| crystal | symmetry | theory | remark | result | experiment |
|---|---|---|---|---|---|
| Sc8N7 | P-3m1 | r2SCAN | the magnetic order is undecided | largest atomic magnetic moment 0.10 μ_B; spontaneous magnetization 0.04 T; Fermi-level spin polarization magnitude 32 % | - |
| Ni2O3 | P2/m | r²SCAN+U | - | largest atomic magnetic moment 1.65 μ_B; spontaneous magnetization 0.00 T; lowest energy among non-FM spin configurations, referenced to FM -62 meV per magnetic atom | - |
| Mn4Co8Ga3Si | R-3m | r2SCAN | the magnetic order is undecided | largest atomic magnetic moment 2.97 μ_B; spontaneous magnetization 1.15 T; Fermi-level spin polarization magnitude 48 %; lowest energy among non-FM spin configurations, referenced to FM 2 meV per magnetic atom | - |
| Sc4HO2 | P-42m | r²SCAN+rVV10 | the magnetic order is undecided | largest atomic magnetic moment 0.06 μ_B; spontaneous magnetization 0.08 T; Fermi-level spin polarization magnitude 2 % | - |
| Cs2FeO4 | Pnma | r²SCANh | the magnetic order is undecided | largest atomic magnetic moment 1.37 μ_B; spontaneous magnetization 0.00 T; lowest energy among non-FM spin configurations, referenced to FM 0.0 meV per magnetic atom | - |
| GdAu3O6 | C2/m | r2SCAN | the magnetic order is undecided | largest atomic magnetic moment 6.86 μ_B; spontaneous magnetization 0.57 T; lowest energy among non-FM spin configurations, referenced to FM 0.0 meV per magnetic atom | - |
| Cu4MgTa3O12 | R3 | r²SCAN+U | - | largest atomic magnetic moment 0.69 μ_B; spontaneous magnetization 0.00 T; lowest energy among non-FM spin configurations, referenced to FM -6 meV per magnetic atom | - |
| Nb6PtAs | Pm-3 | r²SCAN+rVV10 | the magnetic order is undecided | largest atomic magnetic moment 0.16 μ_B; spontaneous magnetization 0.12 T; Fermi-level spin polarization magnitude 11 %; lowest energy among non-FM spin configurations, referenced to FM 2 meV per magnetic atom | - |
| NiPd(BO3)2 | R-3 | r²SCAN+U | - | largest atomic magnetic moment 1.71 μ_B; spontaneous magnetization 0.00 T; lowest energy among non-FM spin configurations, referenced to FM -2 meV per magnetic atom | - |
| L10 MnPd | P4/mmm | r2SCAN | - | largest atomic magnetic moment 4.12 μ_B; spontaneous magnetization 0.00 T; Fermi-level spin polarization magnitude 0.00 %; lowest energy among non-FM spin configurations, referenced to FM -170 meV per magnetic atom | MnPd (CuAuI type, P4/mmm): ordered moment = 4.4 μB (for Mn, 298 K, neutron diffraction) |
| YFe2B2 | I4/mmm | r2SCAN | the magnetic order is undecided | largest atomic magnetic moment 1.69 μ_B; spontaneous magnetization 0.58 T; Fermi-level spin polarization magnitude 8 %; lowest energy among non-FM spin configurations, referenced to FM 0.0 meV per magnetic atom | - |
| BaTa3S7 | P-6 | PBEsol | the magnetic order is undecided | largest atomic magnetic moment 0.36 μ_B; spontaneous magnetization 0.00 T; Fermi-level spin polarization magnitude 0.00 %; lowest energy among non-FM spin configurations, referenced to FM -2 meV per magnetic atom | - |
| L12 Co3Pt | - | r2SCAN | - | largest atomic magnetic moment 2.12 μ_B; spontaneous magnetization 1.53 T; Fermi-level spin polarization magnitude 67 %; lowest energy among non-FM spin configurations, referenced to FM 165 meV per magnetic atom | Co3Pt (phase not stated): saturation magnetisation = 1.382 T |
| Li3Mn3Sn2 | Cmmm | r2SCAN | - | largest atomic magnetic moment 4.05 μ_B; spontaneous magnetization 0.00 T; Fermi-level spin polarization magnitude 0.00 %; lowest energy among non-FM spin configurations, referenced to FM -84.6 meV per magnetic atom | - |
| Fe2Al2As2O9 | Pbam | r²SCAN+U | - | largest atomic magnetic moment 3.71 μ_B; spontaneous magnetization 0.00 T; lowest energy among non-FM spin configurations, referenced to FM -152 meV per magnetic atom | - |
| Ti3P2Se | P63/mmc | r2SCAN | the magnetic order is undecided | largest atomic magnetic moment 0.46 μ_B; spontaneous magnetization 0.13 T; Fermi-level spin polarization magnitude 2 %; lowest energy among non-FM spin configurations, referenced to FM 2 meV per magnetic atom | - |